Computed values

| compound | space group | case | functional | remark | specific surface energy [J/m²] |
|---|---|---|---|---|---|
| Mg1 Pb3 S2 Se2 | R3m | (11-20) surface, 6.2 Å thick | DFT-r2SCAN | doubtful: it includes the strain energy of another functional's geometry | 0.5 |
| CrB-type YGe | Cmcm | (100) surface, 4.2 Å film | r2SCAN+rVV10 | doubtful: it includes the strain energy of another functional's geometry | 1.7 |
| Ni1 P2 Zr2 | P63/mmc | (10-10) surface, 9.7 Å thick | r2SCAN+SOC | doubtful: it includes the strain energy of another functional's geometry | 2.2 |
| Co1 Ge1 Sn1 | F-43m | (110) surface, 18.7 Å thick | DFT (LDA) | doubtful: it includes the strain energy of another functional's geometry | 1.2 |